orthorhombic CaNiIn₂ (Cmcm), a < c < b | r²SCAN | lattice parameter a 4.316 Å | unit cell dimension b 10.471 Å | c 7.547 Å
Y-substituted wurtzite Al₀.₇₅Sc₀.₂₅N (8.33% cation-site substitution), biaxially strained (0%) (0001) film, single Al₃₂Sc₁₂Y₄N₄₈ SQS, coherent polarization reversal through the layered hexagonal phase | HSE06 on r2SCAN+rVV10 geometries | calculated E_gap (at the transition state) 2.56 eV
4H-silicon carbide, Cr atom occupying a Si lattice site, 4H, Si(k) site, q = -1, S = 3/2, approx. Cs symmetry | r2SCAN on HSE06 geometries | summed spin population Σρ(C) 0.03 electrons | summed spin population Σρ(Cr) 2.71 electrons | summed spin population Σρ(Si) 0.27 electrons
adsorbate-free Pt(111), surface Pt atom (bonded to 9 Pt, and to 2 C of the adsorbate; 0.2 Å above the adsorbate-free surface's top heavy atom; one of 2 alike) beside the adsorbed product of the step RuCp2 → Ru(C5H5)* + C5H5*, adsorbed at an areal density of 0.94/nm² | RPBE ΔSCF on r2SCAN+rVV10 geometries (remark: its lab check passed, but had no case like this; the program warned about the relaxation's electronic state; the product may have lower forms) | Pt 4f7/2 core-level binding energy relative to EF (calibrated against one experimental peak) 71.60 eV | XPS chemical shift of Pt 4f7/2 from the substrate component 0.53 eV
Si(100)-(2×1), with one NH2 and one H on each dimer, and every NH2 on the same side of the row, Cl atom (in ClH2Si; bonded to Si) of reacted SiH2Cl2 (split into ClH4NSi (with NH2 from the slab, with no bond to the surface) and Cl (on Si)), coverage 0.85 per nm² | r2SCAN+rVV10 (remark: other products may be lower) | Cl–Si bond length 2.09 Å | height above the topmost non-hydrogen atom of the adsorbate-free surface 2.0 Å
cubic W (tungsten) (Im3̄m), shear displacement by [001] across the (100) plane | LDA on r2SCAN geometries (remark: not checked against measurements) | unstable SFE with out-of-plane relaxation only 3816 mJ/m²
O(2×2)/Ru(0001) surface with hcp-site O at 1/4 ML coverage, N atom (bonded to 2 C and Si) of intact adsorbed SiMe3(NMe2), adsorbed at an areal density of 0.99/nm² | PBEsol ΔSCF on r2SCAN+rVV10 geometries (remark: its lab check passed, but had no case like this) | N 1s core-level binding energy relative to EF (calibrated against one experimental peak) 398.47 eV
amorphous form of InGaZnO₄, O atom (bonded to 3 In; to 3 In and 1 Zn without the defect; 3.64 Å from the defect) at an O vacancy (charge +2; the missing O was bonded to 2 In and 1 Zn; nearest metals In at 2.0 Å, In at 2.1 Å, Zn at 2.8 Å, Zn at 3.5 Å and Ga at 3.6 Å) | LAK on r2SCAN geometries (remark: such values missed their lab check; a learned potential made the glass; includes a lasting rearrangement of the glass) | C_Q (e²qQ/h) of ¹⁷O 1.98 MHz
gaseous In(O)Me, name: methyloxoindium | ωB97M-V//ωB97X-D3(BJ) | In 5s weight in the excess-electron MO of the relaxed anion 31 % | In 5p weight in the excess-electron MO of the relaxed anion 27 % | C 2p weight in the excess-electron MO of the relaxed anion 13 % | O 2p weight in the excess-electron MO of the relaxed anion 12 % | excess-electron MO fraction outside the free atoms' occupied AO shells (optimized anion) 10 % | RMS orbital radius of the additional electron in the relaxed negative ion 2.2 Å
amorphous Ga-Zn oxide (Ga:Zn = 1:2), O atom (bonded to 1 Ga and 2 Zn; 2.90 Å from the defect) at an O vacancy holding one H (charge -1; as H on metal; the missing O was bonded to 2 Ga and 1 Zn; nearest metals Ga at 1.6 Å, Ga at 1.7 Å, Zn at 2.1 Å, Zn at 2.6 Å and Zn at 3.5 Å) | LAK on r2SCAN geometries (remark: such values missed their lab check; a learned potential made the glass; metals trap two of the electrons, and in HSE06 such forms are almost never as stable as charge +1) | C_Q (e²qQ/h) of ¹⁷O 4.28 MHz
amorphous Al₂O₃ film surface with an areal OH density of 7.2/nm², reaction SiMe2(tBu)(NMe2) → SiMe2(tBu)* + NMe2* (SiMe2(tBu)(NMe2) = (tert-butyl)(dimethylamino)dimethylsilane), cell footprint 1.11 nm², gas pressure set to 10 Pa | transition-state theory on rev-vdW-DF2//r2SCAN+rVV10 (remark: this method missed its lab check on sticking probabilities; a lower path may exist; one patch of a glass that a learned potential made; other bonds change too; the slab has a lower form; with estimated vibrations) | log10 of the forward rate constant from the adsorbed state (s⁻¹) at 250 °C -9.9
In-Ga-O in the amorphous phase (In:Ga at. ratio 1:5), Ga atom (bonded to 5 O; 3.91 Å from the defect) at an O vacancy holding one H (charge +1; as H on metal; the missing O was bonded to 3 Ga; nearest metals Ga at 1.8 Å, Ga at 1.8 Å, Ga at 2.2 Å, Ga at 3.5 Å and Ga at 3.9 Å) | r²SCAN (remark: such values missed their lab check; a learned potential made the glass) | ⁷¹Ga C_Q -9.6 MHz | asymmetry parameter η of the electric field gradient tensor 0.79
amorphous 1:4:1 indium-gallium-zinc oxide, O atom (bonded to 1 In and 2 Ga; 2.71 Å from the defect) at interstitial H (charge -1; as H on metal; nearest metals Ga at 1.6 Å, Zn at 2.5 Å, Ga at 2.7 Å, In at 2.9 Å and In at 3.3 Å) | r²SCAN (remark: such values missed their lab check; a learned potential made the glass; usually not the lowest form at this charge) | C_Q (e²qQ/h) of ¹⁷O 5.85 MHz | asymmetry parameter η of the electric field gradient tensor 0.70
gas-phase reaction InMe2(nPr) → InMe2 + nPr | PBE0-D3(BJ) (remark: not checked against measurements) | DH_298 (bond dissociation enthalpy) 236.8 kJ/mol | ΔrS(298 K, 1 bar) 182 J/(mol K)
GaN (gallium nitride), Si atom occupying a Ga lattice site | DD-RSH-CAM + a hydrogenic model with r2SCAN's band mass (remark: this method missed its lab check) | (0/1+) CTL above the VBM 3.61 eV | (0/1+) CTL below the CBM 0.03 eV [experiment: GaN (P63mc): defect level below the conduction band = 0.02 eV (for Si, donor, activation energy, Hall effect), defect level below the conduction band = 28.8 meV, or 0.0288 eV (for Si, shallow donor, tentative Si assignment, optical measurements)]
hydroxyl-covered monoclinic HfO₂(1̄11) with OH densities of 2.3 nm⁻² (terminal) and 2.3 nm⁻² (bridging), surface O atom (bonded to 2 H and Hf; donating an H bond to O; 0.1 Å above the adsorbate-free surface's top heavy atom) beside reacted HI (split into I (on Hf) and H (on O)), adsorbed at an areal density of 0.76/nm² | PBEsol ΔSCF on r2SCAN+rVV10 geometries (remark: its lab check passed, but had no case like this; other products may be lower) | binding energy Eb of the oxygen 1s level with respect to the vacuum level of the surface without adsorbates (calibrated to one measured line) 538.63 eV | XPS chemical shift of O 1s from the substrate component 3.28 eV
orthorhombic Si₂N₂O (disilicon dinitride oxide) (Cmc2₁), B atom occupying a Si lattice site, charge 0, spin 1/2, about C1 symmetry, nucleus: N with 1 B at 1.56 Å and 2 Si at 1.72 Å, 2.6 Å from the atom with the most spin | DD-PBE0 on HSE06 geometries | isotropic part of the nitrogen-14 hyperfine tensor 1.43 MHz | ¹⁴N anisotropic hyperfine constant b (A∥ = a + 2b) 1.97 MHz | CQ(¹⁴N) -2.18 MHz | Voronoi spin population of the atom 0.034 electrons
antipolar Pbca HfO₂ co-doped with 6.25% Y and 3.12% Si on the cation sublattice and charge-compensated by 1.56% vacancies on the O sublattice, zero pressure, one Hf₂₉Y₂SiO₆₃ SQS | r2SCAN+rVV10 | effective coordination number around Y 6.8 | d_mean(Y), bond length 2.267 Å | effective coordination number around Hf 6.7 | d_mean(Hf), bond length 2.128 Å | effective coordination number around Si 4.0 | d_mean(Si), bond length 1.689 Å
SiGe (space group F-43m) doped with Tl to 1.5×10²¹ cm⁻³ (6.25% substitution of Ge), chemically ordered alloy, periodic neutral impurities, r2SCAN lattice of the undoped host, spin-orbit coupling neglected | r²SCAN (remark: the same calculation in HSE06 missed its lab check; the mass is rough, as the band is strongly mixed) | optical m* for p-type carriers 0.349 mₑ | unscreened plasma frequency 2.41 eV
gaseous Pt(PMe3)⁻, doublet, anion of: (trimethylphosphine)platinum | ωB97X-D3(BJ) (remark: more diffuse functions might bind the anion more) | stockholder (Hirshfeld) charge on Pt -0.83 e | Hirshfeld charge on the trimethylphosphine ligand -0.17 e | Hirshfeld ρs(Pt) 0.90 | net spin population on the trimethylphosphane ligand from Hirshfeld partitioning 0.10
dissociation of adsorbed SiH₂OH into SiHOH* and H* on Si-terminated t-MoSi₂(112) (tetragonal) | harmonic transition-state theory on RPBE//rev-vdW-DF2 (remark: the barrier may be too low, as DFT didn't follow the whole path) | log₁₀ of the forward rate constant kf (s⁻¹) at 200 °C 6.9 | log₁₀ of the forward rate constant kf (s⁻¹) at 300 °C 7.9 | log₁₀ of the forward rate constant kf (s⁻¹) at 400 °C 8.7 | base-10 logarithm of the per-site reverse rate constant in s⁻¹ at 300 °C and unit coverages 4.1
a free-standing (101) film of 5 cation layers cut from rutile (P42/mnm) SnO2, bare | r2SCAN+rVV10 (remark: not checked against measurements) | layer-averaged bond length for cation layer 1 (layer 1 outermost, both faces averaged) 2.041 Å | layer-averaged bond length for cation layer 2 (layer 1 outermost, both faces averaged) 2.061 Å | layer-averaged bond length for cation layer 3 (layer 1 outermost, both faces averaged) 2.064 Å
cluster of 4 Ti atoms on Ti(0001), energetically best mounded or standing shape | GGA-PBEsol (remark: the program warned about an electronic state; the slab's magnetism may be an artefact) | minimum Ti–Ti distance within the cluster 2.50 Å | d_min to surface Ti 2.69 Å | total Hirshfeld spin moment of the cluster 1.2 μB | adhesion energy relative to the free cluster frozen in its supported geometry (positive = bound) 9.03 eV
reaction Ru(EtCp)* → Ru* + (EtCp)* on Ru/Si-terminated CsCl-type RuSi(110) | rev-vdW-DF2 (remark: this method missed its lab check) | energy barrier for the surface reaction from the adsorbed initial state 2.31 eV